Simulation summary

Crystal & System & Theory & Remark & Average distance from the dopant site to its 4 nearest neighbors [Å] & Change in average atomic volume [%] \\
\hline
4H-ZnS & I on the S site (IS) (site 2 of 2), 1 in 16 & r²SCAN & doubtful: the cell, or its vacuum, may be too small for this result & 2.871 & 3.276 \\